formula	space group	system	method	calculated lowest direct bandgap [eV]
C2H8INOGe	P-1, #2	at 4.5 GPa	HSE06+D3	4.382
IrCuCs2I6	Fm-3m, #225	-	HSE03	0.598
C26H10N4	P-1, #2	at 4 GPa	DFT-LDA	0.309
Sn2GeZnO4	Pm, #6	-	r2SCAN+rVV10	1.367